Formula	Case	Method	Remark	Result
initially bare ZrN(100), after adsorbing 7.2 F per nm²	reaction F(g) → F(surface), 0.84 nm² cell	r²SCAN+rVV10	not checked against measurements	mean ΔE_rxn from zero up to this coverage -5.86 eV
initially bare 4H-SiC(11-20), after adsorbing 18.6 H per nm²	reaction 1/2 H2(g) → H(surface), 1.07 nm² cell	HSE06//r²SCAN+rVV10	r2SCAN+rVV10 missed its lab check on metals; a rebuilt layer, which a real surface needn't reach	mean ΔE_rxn from zero up to this coverage -1.02 eV; coverage-averaged reaction energy, 14.9 nm⁻² → this coverage 0.13 eV
GaN(0001) (0.75 ML OH and 0.25 ML H₂O filling the Ga top sites) + 1.9 HF adsorbed per nm²	reaction HF(g) → HF(surface, split or whole), surface area of 1.05 nm² per cell	RPBE//r²SCAN+rVV10	not checked against measurements; a rebuilt layer, which a real surface needn't reach; the polar slab has an unscreened field; the starting surface has a lower form	mean ΔE_rxn from zero up to this coverage -1.51 eV
initially clean AlN(101̄0) after adsorption of 13.0 Cl atoms per nm²	reaction 1/2 Cl2(g) → Cl(surface), surface area of 0.93 nm² per cell	r²SCAN+rVV10	not checked against measurements; a rebuilt layer, which a real surface needn't reach	mean ΔE_rxn from zero up to this coverage -1.42 eV; coverage-averaged reaction energy, 8.6 nm⁻² → this coverage -0.28 eV
initially bare Ag(111), after adsorbing 4.6 O per nm²	reaction 1/2 O2(g) → O(surface), 0.86 nm² cell	RPBE//r²SCAN+rVV10	r2SCAN+rVV10 missed its lab check; a rebuilt layer, which a real surface needn't reach	mean ΔE_rxn from zero up to this coverage -0.07 eV; coverage-averaged reaction energy, 3.5 nm⁻² → this coverage -0.20 eV
reconstructed hydroxylated tetragonal SrTiO₃(001), SrO-terminated, with OH bridging two Sr and lattice OH, after replacing 1.7 OH per nm² by Br	reaction OH(surface) + HBr(g) → Br(surface) + H2O(g), surface area of 1.21 nm² per cell	RPBE//r²SCAN+rVV10	not checked against measurements	mean ΔE_rxn from zero up to this coverage -1.10 eV; coverage-averaged reaction energy, 0.8 nm⁻² → this coverage -1.04 eV
initially bare Mo(211), after adsorbing 4.1 Br per nm²	reaction HBr(g) → Br(surface) + 1/2 H2(g), 0.97 nm² cell	r²SCAN+rVV10	this method missed its lab check; r2SCAN+rVV10's magnetism here may be an artefact	mean ΔE_rxn from zero up to this coverage -2.82 eV
bare ZrO₂(001) (monoclinic, rearranged, 2.8 O replaced per nm², 2 F added per O removed)	reaction O(surface) + F2(g) → 2 F(surface) + 1/2 O2(g), surface area of 1.07 nm² per cell	rev-vdW-DF2//r²SCAN+rVV10	not checked against measurements	mean ΔE_rxn from zero up to this coverage -5.52 eV